| Compound | Space group | Theory | E_form [eV atom⁻¹] |
|---|---|---|---|
| La₂O(CN₂)₂ | C2/c, no. 15 | r2SCAN | -1.42 |
| YAuIn | F-43m | r2SCAN | -0.78 |